{"compound": "La4Ni13C4", "space_group": "Cmmm, #65", "method": "DFT (r2SCAN)", "cell volume per atom [A^3/atom]": 13.6}
{"compound": "Na3Np4O12", "space_group": "C2/c, #15", "method": "DFT (r2SCAN)", "cell volume per atom [A^3/atom]": 14.9}
{"compound": "Ni7Ge2Si", "space_group": "I4/mmm, #139", "method": "DFT (r2SCAN)", "cell volume per atom [A^3/atom]": 12.0}
{"compound": "ScPdAg", "space_group": "Cmcm, #63", "method": "DFT (r2SCAN)", "cell volume per atom [A^3/atom]": 17.5}